Simulation summary

Formula & Space group & Functional & Atomic volume [A^3/atom] \\
\hline
ThPtSi & I4₁md, tetragonal & r2SCAN & 21.4 \\
Li₂CuGe & Fm3̄m, cubic & r2SCAN & 13.1 \\
YAl₂SbS₆ & Pm, monoclinic & r²SCAN+rVV10 & 24.4 \\
Sc₂B₂O₅F₂ & Cmmm, orthorhombic & r2SCAN & 12.6 \\
NaSrGaH₆ & P3̄1c, trigonal & r²SCAN+rVV10 & 12.9 \\
RaHgS2 & Cmc21 & vdW-DF-cx & 30.0 \\
Pd2OCl2 & I41/amd & rev-vdW-DF2 & 20.0 \\
Mn₄Se₃S & Pm3̄m, cubic & r²SCAN+rVV10 & 19.0 \\
BiB3S6 & R3 & r²SCAN+rVV10 & 22.2 \\
MgAl₂Te₄ & I4̄, tetragonal & r²SCAN+rVV10 & 32.2 \\
N₂BrCl & Pmma, orthorhombic & r²SCAN+D4 & 28.6 \\
Ta₃PTe₃ & P6₃/m, hexagonal & r2SCAN & 23.2 \\